Calculated properties

CoNi₃Cu₂ [P2/m, monoclinic] was studied in AM05 (remark: doubtful: it includes the strain energy of another functional's geometry), where its formation energy per atom equals 0.05 eV atom⁻¹.
Within r²SCAN, Ag₄Cd₂InGa [Cmmm, orthorhombic] is found to have a formation energy per atom of 0.00 eV atom⁻¹.